Computed values

| formula | case | functional | remark | total energy relative to AbbA BaaB stacking [meV per unit cell] | interlayer gap Δz between the interfacial atomic planes [Å] |
|---|---|---|---|---|---|
| bilayer of GaSe-type GaInTe2 (Te-Ga-In-Te from the bottom) on GaSe-type GaInTe2 (Te-In-Ga-Te from the bottom) midway between AbbA BaaB and AbbA CbbC stacking | site order: bottom to top, uppercase = anion | rev-vdW-DF2 | not checked against measurements; sensitive to the choice of valence shells | 17.46 | 3.489 |
| bilayer of GaSe-type Ga2SeTe (Se-Ga-Ga-Te from the bottom) on GaSe-type Ga2SeTe (Te-Ga-Ga-Se from the bottom) in AbbA AccA stacking | site order: bottom to top, uppercase = anion | optB86b-vdW | not checked against measurements; sensitive to the choice of valence shells | 79.27 | 3.878 |
| bilayer of GaSe-type GaInSe2 (Se-In-Ga-Se from the bottom) on GaSe-type GaInSe2 (Se-Ga-In-Se from the bottom) in AbbA AccA stacking | site order: bottom to top, uppercase = anion | DFT-LDA | not checked against measurements | 63.05 | 3.680 |